Within PBEsol, Al substituting for Ta in M-YTaO4 (C2/c) (1 in 4) is found to have a total spin moment m_s of the cell of 2 μ_B and a maximum local spin moment of 0.457 μ_B.
I at the Cl position (I_Cl) (site 1 of 2) in tetragonal Cs₂NiBrCl₅ (I4mm) (doped with 20% iodine) was studied in LDA, where its calculated largest spacing between adjacent energy levels near the Fermi level equals 2.811 eV and its calculated gap between the highest occupied and lowest unoccupied levels equals 0.513 eV.
Neutral interstitial B (Bᵢ) in tetragonal La₂GaSb₄ (P-4m2) (28-site supercell) was studied in mBEEF, where its electronic density of states near the Fermi level (within about 0.4 eV) equals 0.386 states/eV per atom.
Within SOGGA, the (010) surface of Sc3GeTe2 (C2/c) (6.0 Å film) is found to have a workfunction of 3.6 eV.
Within optB88-vdW, a (001) slab of monoclinic Sr₂SnS₃ (C2/c) (d_slab = 15.9 Å) is found to have an electron affinity (EA) of 1.8 eV.
Within r2SCAN+rVV10, Sn substituting for Ga in Ba3Ga2Si4 (C2/m) (1 in 6) is found to have an energy of substitution of 0.5 eV.
rhombohedral Nb₉SeS₈ (R3m) (two widely spaced dopants) was studied in SCAN+rVV10 (remark: doubtful: it includes the strain energy of another functional's geometry), where its E(pair) − E(isolated defects) equals -0.051 eV.
Te substituting for Br in Rb2CuAuCl2Br4 (I4/mmm) (1 in 12) was studied in HSE06, where its calculated largest spacing between adjacent energy levels near the Fermi level equals 1.373 eV, its calculated gap between the highest occupied and lowest unoccupied levels equals 0.870 eV, its total spin moment m_s of the cell equals 1 μ_B and its maximum local spin moment equals 0.489 μ_B.